Relaxed structures from a DFT study of Ca on Hf's site next to S on O's site in HfO2 (P21/c); on the O site with 3 Hf at a mean 2.08 Å

They can include metastable forms, forms that only their symmetry keeps from distorting, and reference structures, such as a clean host or a free molecule. Many lattices were held, and may come from another functional. Learned potentials proposed many of the starting structures, and made any amorphous part.

A supercell with the defect (1 Ca, 47 Hf, 95 O and 1 S atoms, charge -1, net moment 1 μB), relaxed in HSE06:
144
Lattice="-4.2489 10.3633 -5.2169 4.2489 10.3633 5.2169 11.0918 -5.1816 -5.2374" pbc="T T T"
Ca 7.736 5.32 -8.97
O 6.095 6.65 -7.837
O 6.563 3.744 -7.678
O 6.624 9.133 -7.74
O 8.445 0.8 -7.033
O 3.34 6.036 -7.014
O 8.461 11.226 -7.019
Hf 5.107 4.986 -6.753
Hf 5.018 10.204 -6.773
Hf 7.321 2.341 -6.329
Hf 2.192 7.556 -6.31
Hf 7.096 7.764 -6.28
O 9.191 3.235 -6.114
S 8.213 5.612 -6.126
O 8.996 8.584 -6.1
O 9.002 -1.717 -6.043
O 3.891 3.469 -6.038
O -1.209 8.638 -6.006
O 3.91 8.642 -6.034
O 10.769 -3.865 -5.425
O 5.738 1.24 -5.355
O 10.892 1.22 -5.329
O 0.638 6.419 -5.343
O 10.913 6.413 -5.34
O 5.632 6.479 -5.27
O 0.632 11.623 -5.335
O 5.716 11.64 -5.341
O 10.841 11.574 -5.348
O 6.164 3.89 -5.091
O 1.11 9.115 -5.12
O 6.159 9.164 -5.101
O 8.026 1.734 -4.406
O 2.888 6.941 -4.381
O 2.932 12.104 -4.423
O 8.018 12.112 -4.416
O -2.172 12.222 -4.395
O 7.94 7.084 -4.314
Hf 9.772 -2.396 -4.156
Hf 9.764 2.781 -4.165
Hf 9.774 7.997 -4.16
Hf 9.759 13.174 -4.154
Hf 4.634 2.808 -4.15
Hf -0.452 7.98 -4.128
Hf 4.613 7.976 -4.105
Hf -0.476 13.167 -4.15
Hf 4.653 13.184 -4.149
Hf 6.846 0.211 -3.717
Hf 11.989 0.223 -3.708
Hf 1.752 5.38 -3.693
Hf 6.867 5.38 -3.741
Hf 12.006 5.401 -3.692
Hf 1.783 10.585 -3.718
Hf 6.868 10.612 -3.686
Hf 11.986 10.566 -3.72
Hf 6.877 15.765 -3.699
O 8.598 4.309 -3.456
O 8.608 9.534 -3.466
O 8.57 -0.853 -3.433
O 3.489 4.327 -3.431
O 3.511 9.548 -3.434
O 3.479 14.684 -3.425
O 8.604 14.714 -3.435
O -1.428 9.485 -3.304
O 10.398 6.518 -2.758
O 10.421 11.655 -2.753
O 5.287 1.341 -2.735
O 10.403 1.358 -2.735
O 0.193 6.492 -2.712
O 5.297 6.519 -2.703
O 0.214 11.667 -2.701
O 5.308 11.714 -2.726
O 5.3 16.888 -2.738
O 5.785 -1.335 -2.51
O 0.674 3.837 -2.49
O 5.797 3.856 -2.513
O 10.894 3.858 -2.524
O 0.877 8.954 -2.495
O 5.791 9.028 -2.502
O 10.888 9.005 -2.532
O 0.674 14.201 -2.493
O 5.782 14.216 -2.509
O 2.495 0.852 -1.79
O 7.57 0.879 -1.817
O 2.515 6.01 -1.802
O 7.604 6.028 -1.828
O 12.705 6.046 -1.823
O 2.505 11.221 -1.797
O 7.611 11.226 -1.812
O 2.5 16.403 -1.803
Hf 9.328 4.968 -1.554
Hf 9.338 10.147 -1.557
Hf 4.212 -0.221 -1.525
Hf -0.893 4.948 -1.521
Hf 4.248 4.963 -1.529
Hf -0.62 10.016 -1.514
Hf 4.231 10.149 -1.525
Hf -0.909 15.317 -1.535
Hf 4.219 15.333 -1.535
Hf 6.42 2.401 -1.091
Hf 11.54 2.391 -1.099
Hf 1.388 7.493 -1.066
Hf 6.444 7.547 -1.098
Hf 11.551 7.555 -1.099
Hf 1.348 12.742 -1.08
Hf 6.441 12.75 -1.088
Hf 1.303 17.925 -1.073
Hf 1.333 2.365 -1.036
O 3.085 3.457 -0.84
O 8.162 3.455 -0.828
O 13.206 3.488 -0.821
O 3.098 8.611 -0.813
O 8.165 8.628 -0.838
O 3.062 13.817 -0.81
O 4.881 6.437 -0.101
O 9.979 6.437 -0.138
O 4.873 11.616 -0.124
O 0.157 19.362 0.004
O 0.234 3.93 0.122
O 5.379 3.937 0.099
O 10.454 3.938 0.099
O 0.32 9.07 0.125
O 5.379 9.112 0.104
O 10.456 9.106 0.087
O 0.223 14.268 0.102
O 5.36 14.28 0.111
O 2.095 6.911 0.825
O 7.183 6.902 0.793
O 12.271 6.923 0.795
O 2.084 12.095 0.816
O 7.172 12.082 0.789
O 2.055 17.276 0.821
Hf 3.815 7.995 1.089
Hf 8.898 7.985 1.064
Hf 3.804 13.16 1.092
Hf 6.005 5.399 1.532
Hf 6.007 10.576 1.525
O 2.644 4.371 1.781
O 2.632 9.502 1.802
O 7.735 9.493 1.798
O 2.623 14.672 1.793
O 4.442 6.519 2.508
O 4.455 11.685 2.476
O 4.943 9.026 2.695
Hf 3.363 10.148 3.704
